gas-phase reaction SiCl(CH3)3 + Si(OH)(NH2)3 → Si(CH3)3(OSi(NH2)3) + HCl, second reactant: a molecular model of a silanol on nitride; surface modeled: silicon nitride by transition-state theory with Eckart tunneling on ωB97M-V//ωB97X-D3(BJ) (remark: not checked against measurements) -> log10 of the per-collision reaction probability at 100 °C in the high-pressure limit -18.8, log10 of the per-collision reaction probability at 200 °C in the high-pressure limit -16.2, log10 of the per-collision reaction probability at 300 °C in the high-pressure limit -14.6, log10 of the per-collision reaction probability at 400 °C in the high-pressure limit -13.4
free-standing (112)-oriented anatase TiO$_{2}$ film (I41/amd, 6 cation layers thick), 3 HF(ads) per side per cell, cell area 29 Å² by one-shot HSE06 on r2SCAN+rVV10 orbitals and geometries (remark: not checked against measurements; some molecules are loosely bound and turn easily; sensitive to the arrangement of H; the k-mesh can miss a band edge) -> two-surface average ionization energy (IE) 8.82 eV
bixbyite indium oxide (space group Ia-3), substitutional erbium on the indium site, In position of site symmetry C2, charge state 0, defect density 1E20/cm³ by r2SCAN + T-matrix and Boltzmann transport (remark: this method missed its lab check) -> ⟨τ$_{ph}$-def⁻¹⟩ at 0.5 THz (mass difference only) 0.0033 ns⁻¹, ⟨τ$_{ph}$-def⁻¹⟩ at 1 THz (mass difference only) 0.057 ns⁻¹, ⟨τ$_{ph}$-def⁻¹⟩ at 1.5 THz (mass difference only) 0.34 ns⁻¹, ⟨τ$_{ph}$-def⁻¹⟩ at 2 THz (mass difference only) 1.5 ns⁻¹, ⟨τ$_{ph}$-def⁻¹⟩ at 3 THz (mass difference only) 12 ns⁻¹, ⟨τ$_{ph}$-def⁻¹⟩ at 4 THz (mass difference only) 17 ns⁻¹
amorphous SiO2 with 4.1 Si-CH3 per nm², etch step (*O)2Si(CH3)2 + HF(g) + HF(g) → (*O)SiF(CH3)2 + *OH + HF(g) (HF breaking the Si-O back bond, with a second HF as the proton's relay), at the Si that starts bonded to O at 1.64, O at 1.65, C at 1.84 and C at 1.85 Å, whose 1.65 Å bond breaks, 1.45 nm² cell by rev-vdW-DF2//r2SCAN+rVV10 (remark: not checked against measurements; one patch of a glass that a learned potential made; one site of one small amorphous model) -> energy change on co-adsorbing the two unreacted molecules (negative means bound) -0.88 eV, E(separated products) − E(separated reactants) at the best site found -1.27 eV
SiH$_{3}$CH$_{3}$(a) → SiH$_{2}$CH$_{3}$(a) + H(a) on NiSi(111)-Ni/Si by rev-vdW-DF2 (remark: not checked against measurements) -> ΔE$_{r}$ (each adsorbed species calculated separately) -1.20 eV
non-crystalline Al$_{2}$O$_{3}$ carrying 7.2 OH per nm² of surface, O atom (bonded to O and Al of the surface; accepting an H bond from O) of adsorbed atomic O, coverage 0.90 × 10¹⁴ cm⁻² by r2SCAN on r2SCAN+rVV10 geometries (remark: one small patch, and a learned potential made the glass; the surface is metastable, as it has a lower form; at best metastable, as a reacted form is lower; a bond of the surface opens) -> ground-state partial charge on O from Bader analysis -0.75 e
pristine W(100), one impact of a neutral 8 eV He atom, incident along the normal, on a line that passes 0.19 Å from W 1.5 Å below the top and 0.21 Å from W 4.7 Å below the top, slab at 0 K by r2SCAN molecular dynamics (remark: not checked against measurements; one trajectory, not a mean) -> number of ruptured substrate bonds in the final configuration 0.00
Ni$_{2}$Al$_{3}$ (space group P$\bar{3}$m1, trigonal), Mg interstitial (Mg$_\text{i}$) by r2SCAN + defect scattering theory (remark: not checked against measurements) -> Δρ$_{0}$,avg/c in the dilute limit 2.09 μΩ cm per at.%, dilute-limit defect resistivity per at.% for current along a 1.65 μΩ cm per at.%, out-of-plane (c-axis) residual resistivity per at.%, dilute limit 2.99 μΩ cm per at.%
o-HfO$_{2}$ (space group Pca2$_{1}$, orthorhombic), Ti interstitial (Ti$_\text{i}$), ground-state configuration along the migration path by DFT-r2SCAN (remark: depends on the cell's size; the supercell may bias an open shell's anisotropy; not checked against measurements) -> min eig(P$_{ij}$), elastic dipole tensor, q = +2, E$_{F}$ − E$_{VBM}$ = 0 (positive for expansion) 19.6 eV, P$_{2}$ (principal elastic dipole components ordered P$_{1}$ ≤ P$_{2}$ ≤ P$_{3}$, positive = expansive), q = +2, E$_{F}$ = E$_{VBM}$ 20.7 eV, highest principal component of the elastic dipole tensor, P$_{max}$ (charge state +2, Fermi level at the valence band maximum, positive for expansion of the host) 32.9 eV
amorphous InGaZnO4 of low density (4.75 g/cm³), O atom (bonded to 1 In, 1 Ga and 1 Zn; 3.09 Å from the defect) at an O vacancy (charge +2; the missing O was bonded to 1 In and 2 Zn; nearest metals In at 2.3 Å, Zn at 2.5 Å, Zn at 2.8 Å, Ga at 3.2 Å and Ga at 3.4 Å) by HSE06 on r2SCAN geometries (remark: such values missed their lab check; a learned potential made the glass) -> ¹⁷O quadrupolar coupling constant C_Q 3.57 MHz
B at the Σ3(110) twist GB in bcc Mo, interstitial solute, 1.19×10¹⁴ atoms/cm² by DFT-r2SCAN -> shortest B-Mo contact 2.08 Å, q$_{Bader}$(B solute) -1.12 e, extra boundary-normal displacement of the grains compared with the clean boundary (positive = expansion) 0.07 Å
bare Ru(0001), reaction Hf(NMe2)4 → Hf(NMe2)3* + NMe2* (Hf(NMe2)4 = tetrakis(dimethylamido)hafnium) at a full inhibitor layer of 1,2,4-triazole (bound by triazole → C2H3N3*; 3.8 per nm²), less one molecule per cell,, 1.57 nm² cell by r2SCAN+rVV10 (remark: not checked against measurements; the inhibitors move aside, over an unknown barrier; the top may be a constrained point on the way into the layer) -> transition-state energy referenced to the reactants at infinite separation -0.95 eV, inhibitor-induced shift in transition-state energy (inhibited minus uninhibited surface, each at its best site) 2.25 eV
Pca21-phase ZrO$_{2}$ doped with 6.25% Gd and 3.12% Ge (cation-site basis) and containing 1.56% compensating O vacancies (O-site basis), zero stress, single Zr$_{29}$Gd$_{2}$GeO$_{63}$ SQS cell, homogeneous polarization switching with polar and spacer layers interchanged by r2SCAN+rVV10 (remark: this method missed its lab check; real films switch at far lower fields) -> forward-switching intrinsic E$_{c}$, from the steepest gradient of the energy–polarization path 9.2 MV/cm, E$_{c}$,int from the path's maximum slope, backward direction 5.9 MV/cm
single Cu atom adsorbed on a pseudomorphic Rh single layer on Cu(111) by DFT-PBEsol (remark: not checked against measurements; the added element's arrangement is assumed) -> adatom migration barrier for hopping in the most favorable direction 0.075 eV
H-passivated Si(110) slab, one H per top Si atom, with 3.2 HF per square nanometre adsorbed on it, reaction HF(g) → HF(surface, split or whole), lateral cell area of 1.25 nm² by r2SCAN+rVV10 (remark: this method missed its lab check on metals; a rebuilt layer, which a real surface needn't reach) -> average reaction energy from zero to this coverage -1.07 eV, average reaction energy from 2.4 per nm² to this coverage -1.15 eV
amorphous organosilicate dielectric (SiCOH) averaging 0.33 methyl groups per silicon atom (simulated as Si$_{30}$C$_{10}$O$_{55}$H$_{30}$), one NH3 molecule, in the limiting constriction of one cell, whose centre lies 1.25 Å from the nearest atom of the undistorted network, shortest contact 2.10 Å for H···O by PBE0-D3(BJ) on r2SCAN+rVV10 geometries (remark: not checked against measurements; the glass is a bond-switching model; a lower path may be missing) -> E$_{a}$ for permeation (highest transition state on the easiest route through the glass vs. the free gas) 0.36 eV, diffusion barrier (highest point on the lowest-barrier path through the glass, relative to the lowest-energy site) 0.77 eV
zinc-blende AlSb, Hf substitutional on Al (Hf$_\text{Al}$) by r2SCAN+rVV10 -> nearest-neighbor Hf-Sb distance (charge state 0) 2.76 Å, displacement of Hf from the lattice site in charge state 0 0.09 Å, nearest-neighbor Hf-Al distance (charge state -1) 2.85 Å, displacement of Hf from the lattice site in charge state -1 2.44 Å
amorphous Si3N4 with 4.3 NH2 and 4.3 NH per nm², reaction [CHO2]* + MoO2Cl2 → Cl* + [CHO2]MoO2Cl at a full inhibitor layer of HCOOH (bound by HCOOH + NH2* → CHO2* + NH3; 4.3 per nm²), less one molecule per cell,, 1.16 nm² cell, gas at 10 Pa by transition-state theory on r2SCAN+rVV10 (remark: not checked against measurements; an unconfirmed saddle; its edge-sharing tetrahedra may be unusually reactive; one patch of a glass that a learned potential made; the slab has a lower form; with estimated vibrations) -> log10 of the pre-exponential factor for the reaction from the adsorbed state in s⁻¹ at 400 °C 13.2, log10[k(400 °C)/s⁻¹] for the adsorbed precursor state reacting -0.3
the aqueous reaction HF + H16GeSi9 (SMILES [SiH2]1[SiH]2[SiH2][SiH]3[SiH2][SiH]1[SiH2][SiH]([SiH2]2)[GeH2]3) → H17FGeSi9 (SMILES [F][GeH2][SiH]1[SiH2][SiH]2[SiH2][SiH2][SiH2][SiH]([SiH2]2)[SiH2]1), undissociated molecules at 1 mol/L in pure water, no explicit solvent by r2SCAN-D4/SMD//B3LYP-D4 (remark: checked against only a few measurements; the continuum hydrates HF too weakly) -> ΔG of reaction (25 °C) 15.9 kJ mol⁻¹
Ni (space group Fm-3m), solute Au on the (111) surface, unreconstructed, with the B step (close-packed, with a triangular microfacet), on the vicinal (332) surface with terraces 11.3 Å wide, one Au per 7.3 Å of step, with Au in place of a top-layer Ni atom in the terrace's middle by DFT-PBEsol (remark: converged only to about 0.04 eV) -> ΔΦ relative to the clean surface -0.01 eV
transition-state structure for the Si(CH$_{3}$)$_{3}$(Si(OSiH$_{3}$)$_{3}$) + HCl channel of the gas-phase SiCl(CH$_{3}$)$_{3}$ + SiH(OSiH$_{3}$)$_{3}$ reaction, singlet path; second reactant: a molecular model of a hydride; surface modeled: silica by ωB97X-D3(BJ) -> interatomic distance R(H-Cl) of the incipient bond 1.77 Å, forming-bond H-Cl Mayer BO 0.28
free pair of neutral phosphorus and lanthanum atoms, CM-frame energies, classical scattering off the repulsive wall of the lowest electronic state found by scalar-relativistic PBE0 (remark: not checked against measurements) -> momentum-transfer cross section at 100 eV 4.59 Å², momentum-transfer cross section at 300 eV 2.70 Å², momentum-transfer cross section at 1000 eV 1.32 Å², momentum-transfer cross section at 3000 eV 0.632 Å²
amorphous In-Ga-Zn-O (In:Ga:Zn = 10:1:1), In atom (bonded to 4 O and 1 H; to 5 O without the defect; 2.08 Å from the defect) at an O vacancy holding one H (charge -1; as H on metal; the missing O was bonded to 3 In; nearest metals In at 2.1 Å, In at 2.1 Å, In at 3.1 Å, In at 3.6 Å and Ga at 3.7 Å) by LAK on r2SCAN geometries (remark: such values missed their lab check, which had only other elements; a learned potential made the glass; it may ionize in a larger cell; metals trap two of the electrons, and in HSE06 such forms are almost never as stable as charge +1; includes a lasting rearrangement of the glass) -> ¹¹⁵In NMR quadrupolar coupling parameter C_Q -251 MHz
the fourth transition state in the aqueous cleavage of the Si-Sn bond of SiH2(OH)-SnH3 (a cluster model of SiGeSn) by HF2⁻, 3 further explicit waters, etchant at 1 mol/L, direct path with no adduct; at this point: 2 H transfers by B3LYP-D4/C-PCM -> Si–Sn_LG distance (LG: leaving group) 5.852 Å, magnitude of the imaginary vibrational frequency 1301 cm⁻¹
step Ru(CH$_{3}$)Cl(CO)$_{3}$* + H* → RuCl(CO)$_{3}$* + CH$_{4}$* on RuAl(100) with Al termination by r2SCAN+rVV10//rev-vdW-DF2 (remark: this method puts whole depositions too far uphill) -> ΔE$_{r}$ (each adsorbed species calculated separately) -1.12 eV
polar orthorhombic (Pca21) Hf0.5Zr0.5O2 with S on 3.12% of the anion sites, σ = 0, Hf$_{16}$Zr$_{16}$O$_{62}$S$_{2}$ SQS (one configuration), lowest path found for P reversal of 32 f.u., no constraint on the path by DFT-PBEsol (remark: not checked against measurements) -> ferroelectric switching barrier 33.5 meV per formula unit
otherwise H-covered Ge(110), reaction GeH3* → GeH* + H2(g) (elimination from an adsorbed fragment; the group's H leaves with one of its own H atoms) at two bonded surface atoms (Ge-GeH3 and Ge-H), 1.36 nm² cell by ωB97M-V//r2SCAN+rVV10 (remark: not checked against measurements; the surface rearranged as it relaxed) -> E$_{rxn}$ to fully separated products 1.61 eV, reaction energy to the adsorbed products, before desorption 1.43 eV, desorption energy of the gaseous product 0.18 eV
bare TiN(100), surface N atom (bonded to 5 Ti, and to Co of the adsorbate; 0.1 Å below the adsorbate-free surface's top heavy atom) beside intact adsorbed CoCp(CO)2, coverage 0.86 per nm² by RPBE ΔSCF on r2SCAN+rVV10 geometries (remark: its lab check passed, but had no case like this; partly dissociated, with a bond stretched by over 18%) -> N 1s binding energy (referenced to the Fermi level, calibrated to one measured line) 397.34 eV, N 1s binding energy shift relative to the substrate peak 0.13 eV
amorphous In-Ga-Zn-O (In:Ga:Zn = 5:1:6), O atom (neighbours Zn at 1.91 Å (which has 4 O), Zn at 1.98 Å (4 O), In at 2.10 Å (4 O); 1.74 Å from the defect) at an O vacancy (charge +2; the missing O was bonded to 2 In and 2 Zn; nearest metals In at 2.2 Å, Zn at 2.2 Å, Zn at 2.2 Å, In at 2.3 Å and Zn at 3.6 Å) by r2SCAN with half a core hole (remark: such values missed their lab check; a learned potential made the glass; includes a lasting rearrangement of the glass) -> chemical shift of the O K absorption edge onset vs. the same atom with the defect absent -0.32 eV, O K-edge absorption centroid shift relative to the same atom without the defect -0.55 eV
SrCdGe (space group Pnma, orthorhombic), r2SCAN-optimized geometry with lattice parameters b < a < c by LAK (remark: its Fermi surface is small, so slight doping could change this greatly) -> average Fermi velocity 3.27 ×10⁵ m/s
gas-phase dissociation i-Si4H10 → Si(SiH3)3 + H by CCSD(T)//ωB97X-D3(BJ) (remark: not checked against measurements) -> 0 K bond dissociation energy 3.57 eV
Al3Li (space group Pm-3m), Li vacancy by PBEsol + defect scattering theory (remark: not checked against measurements) -> Δρ$_{0}$/c in the dilute limit 0.288 μΩ cm per at.%